Computed values

cubic trimolybdenum silicide (#223), Li_Mo defect, element-rich limits at μ_i = μ_i(pure element) or where a vacancy formation energy reaches zero, other compounds neglected
functional: RPBE on r²SCAN geometries
remark: not checked against measurements
heat of solution of bulk lithium at the Mo-rich limit: 1.12 eV
heat of solution of bulk lithium at the Si-rich limit: 0.71 eV

hydroxylated α-Al2O3(0001), with 15.3 bridging OH per nm², reaction O-InMe2* + H2O → O-InMe(OH)* + CH4 (co-reactant's ligand exchange; following O-H* + InMe3 → O-InMe2* + CH4; the grafted In is bonded to one O and one OH of the surface), in-plane supercell area of 1.37 nm²
functional: transition-state theory on rev-vdW-DF2//r²SCAN+rVV10
remark: r2SCAN+rVV10 missed its lab check on barriers
lg(k/s⁻¹) for passage over the barrier from the adsorbed state at 300 °C: 5.5
lg(k/s⁻¹) for passage over the barrier from the adsorbed state at 400 °C: 6.7

(100) face of silicon, 2×1 reconstructed and covered with one hydrogen per dimer atom, after 1.7 hydrogen atoms per square nanometer are swapped for chlorine, recoil ejection of SiCl from the surface, SiCl group with 3 Si–Si bonds to the solid and its Si at 1.95 Å below the outermost atom, launched as a whole with 10.16 eV along the outward normal, 1.18 nm² surface cell, T = 0 K, single trajectory
functional: r²SCAN molecular dynamics
net restoring force F acting on the recoiling SiCl at 9.44 fs: 3.53 eV/Å
net restoring force F acting on the recoiling SiCl at 19.55 fs: 4.86 eV/Å
net restoring force F acting on the recoiling SiCl at 32.52 fs: 3.85 eV/Å
net restoring force F acting on the recoiling SiCl at 47.51 fs: 2.09 eV/Å
net restoring force F acting on the recoiling SiCl at 65.11 fs: 1.81 eV/Å
net restoring force F acting on the recoiling SiCl at 87.11 fs: 1.46 eV/Å

As2Se3 (amorphous), one NO molecule, at the bottleneck of one simulation cell, centered 1.89 Å from the nearest atom of the unperturbed glass, shortest guest–host contact N···As 2.17 Å
functional: r²SCAN+rVV10
remark: not checked against measurements; a learned potential made the glass; the search can miss sites where the gas takes an electron or reacts; what the saddle joins is unconfirmed; the gas is partly an ion, which semilocal DFT favours
activation energy for permeation, from the gas phase to the top of the easiest path through the glass: 0.51 eV
migration energy E_m (deepest site to the peak of the lowest-barrier path across the glass): 0.86 eV
ZPE-corrected minus uncorrected permeation barrier: 0.03 eV

amorphous SiO2 slab bearing 4.1 OH per square nanometer of surface, band of the Si-O stretch of OH bonded to Hf and Si (one mode per cell) at the reacting site before the step O-H* + O-HfBr3* → (O)2HfBr2* + HBr (earlier: HfBr4 binds at O-H and loses Br as HBr), in-plane cell area of 1.5 nm²
functional: rev-vdW-DF2
remark: one small patch, and a learned potential made the glass
mean bond distance of the stretching bonds: 1.688 Å

hydroxylated monoclinic HfO2(001), with 7.6 bridging OH per nm², then modified (OH replaced by Br: 3.8 per nm²), recoil ejection of HfBr from the surface, kick along the outward normal to the group HfBr as a whole with ligands that it shared with its neighbours, which has 5 Hf-O and 1 Br-Hf bonds to the surface and whose Hf lies 2.60 Å below the highest atom, 1.06 nm² cell at 0 K, one trajectory after a recoil of 11.91 eV, the departing fragment being the kicked atoms with any ligands that hung on them, less any that have broken away
functional: r²SCAN molecular dynamics
remark: may be off, as the trajectory didn't conserve energy well
E_kin,n of the outgoing fragment at 17.8 fs: 9.95 eV
E_kin,n of the outgoing fragment at 37.3 fs: 7.16 eV
E_kin,n of the outgoing fragment at 61.3 fs: 4.74 eV
E_kin,n of the outgoing fragment at 91.3 fs: 2.91 eV
E_kin,n of the outgoing fragment at 130.3 fs: 1.62 eV
E_kin,n of the outgoing fragment at 187.3 fs: 0.80 eV

the reaction N2H4* → 2 NH2* on Mo(110) precovered with 2.3 acac per nm², 1.75 nm² cell, acac: acetylacetonate
functional: harmonic transition-state theory on r²SCAN+rVV10//rev-vdW-DF2
remark: the same calculation in rev-vdW-DF2 missed its lab check on clean surfaces' barriers; the layer has a lower arrangement that the search missed
log10 k_f(200 °C) in s⁻¹: 9.0
log10 k_f(300 °C) in s⁻¹: 9.8
log10 k_f(400 °C) in s⁻¹: 10.4

a-ZrO2/a-Al2O3 stack, Al atom (bonded to 5 O at 1.78 to 1.96 Å; 3.5 Å from the defect's centre; 2.3 Å into the amorphous Al2O3 from the interface) at interstitial H (charge +1; 1.8 Å into the amorphous Al2O3 from the interface) in a stack
functional: PBEsol ΔSCF on HSE06 geometries
remark: atoms' shifts narrowly missed their lab check; one small model of the interface; the frozen core made Al's shifts 12% off in test molecules
Al 2p core-level shift relative to the same atom in the defect-free structure: 0.28 eV
initial-state Al 2p binding energy shift relative to the same atom in the defect-free structure: 0.28 eV
Al 2p chemical shift due to final-state effects, relative to the same atom in the defect-free system: 0.00 eV